Simulation summary

[r²SCANh] Zn8Si8BiSb3As12 (space group C2, #5): formation energy = -0.20 eV atom⁻¹
[r²SCAN+rVV10] BN (space group P6_3/mmc, #194): formation energy = -1.40 eV atom⁻¹ [experiment: formation enthalpy -254.4 kJ/mol (hexagonal, 298 K)]
[DFT (r2SCAN)] CaNi5Si3 (space group Pnma, #62): formation energy = -0.59 eV atom⁻¹
[hybrid DFT (HSE06)] Cu2WO4 (space group P-1, #2): formation energy = -1.39 eV atom⁻¹